Computed values

| Formula | Symmetry | Functional | Formation energy [eV per atom] |
|---|---|---|---|
| Ba3O6Sc2 | I4/mmm | r²SCAN | -3.3 |
| Al3Cu2PS5Zn | P-4 | r²SCAN | -0.9 |
| LaAsS | P21/m | r2SCAN+rVV10 | -1.9 |
| AuF30LiSi4Zn4 | P-1 | r2SCAN+rVV10 | -2.8 |
| Ba6F17Li4Mg2N | P4/mmm | r²SCAN | -3.6 |
| Pt2Rh | I4/mmm | r2SCAN+rVV10 | 0.0 |
| CsCuS2SeTi | C2221 | r2SCAN+rVV10 | -1.3 |
| C17Nb12Sc6 | P-31m | r²SCAN | -0.7 |
| O20Sc7W3 | P21212 | r2SCAN+U | -3.2 |
| HfNO3Ta | P21/c | HSE06 | -2.8 |
| TeS | P3221 | HSE06+D3 | 0.1 |
| FeLa2LiO6 | R-3 | r2SCAN+U | -2.8 |
| C3O2Zr4 | R-3m | r²SCAN | -1.8 |
| Mg7NiO8 | P4/mmm | r2SCAN+U | -2.8 |
| MoNaO2 | R-3m | r²SCAN | -1.8 |
| BCoLa2Zn | P4/nmm | r2SCAN+rVV10 | -0.3 |
| ZrNi2P2 | I4/mmm | r²SCAN | -0.9 |
| BaFe2Sb2Sc4 | P4/mmm | r²SCAN | -0.6 |
| Cr2Ni3O6 | C2/m | r2SCAN+U | -1.7 |
| CsIn16Ni18RbSb4 | R3m | r2SCAN+rVV10 | -0.2 |
| Al2B2Fe3 | Cmmm | r²SCAN | -0.3 |
| BeCo3Ge3Ni2 | P3m1 | r²SCAN | 0.0 |
| BaFeKS4 | Pnma | r2SCAN+rVV10 | -1.2 |
| FeSnTi | F-43m | r²SCAN | -0.1 |
| La8Mo7O24 | P-1 | r2SCAN+U | -3.0 |
| N2Nb3O4 | I4/mcm | r²SCAN | -2.0 |
| Au2CsLuSb2 | P63/mmc | PBEsol | -0.7 |
| Ca2Hf2N3 | R-3m | r²SCAN | -1.5 |
| Hf2InS6Zr | R-3 | r2SCAN+rVV10 | -1.6 |
| Cs4Na2Gd2H3F9 | Pm-3m | r²SCAN | -2.7 |
| Ba5BiNi2 | I4/mcm | r²SCAN | -0.3 |
| Be8InMg7S16 | P1 | r2SCANh | -1.3 |